First-principles data

alpha-Al<sub>2</sub>O<sub>3</sub>, Ir<sub>i</sub>, charge 0, spin 1/2, about C1 symmetry, nucleus: Al with 4 O at 1.76 to 2.01 Å and 1 Ir at 2.18 Å, 2.18 Å from the atom with the most spin; PBEsol on HSE06 geometries (remark: this charge is never the stable one); quadrupole coupling eQVzz/h of ²⁷Al -21.5 MHz; net spin on the atom (in its Voronoi cell) -0.011 electrons
AlN, Re<sub>Al</sub>, charge -1, spin 5/2, about C3v symmetry, nucleus: Al with 4 N at 1.89 Å, 5.14 Å from the atom with the most spin; PBEsol on HSE06 geometries; quadrupole coupling eQVzz/h of ²⁷Al 0.72 MHz; net spin on the atom (in its Voronoi cell) 0.005 electrons